DFT results

Formula, Space group, Theory, Remark, Result, experimental value
Cu2Ni, I4/mmm, PBE, doubtful, density of states within about 0.2 eV of the Fermi level 0.677 states/eV per atom, -
scotlandite (lead(II) sulfite), -, SevenNet-l3i5 (machine-learned potential), -, formation energy -1.30 eV/atom, PbSO3 (phase not stated): formation enthalpy -669.9 kJ/mol (298 K)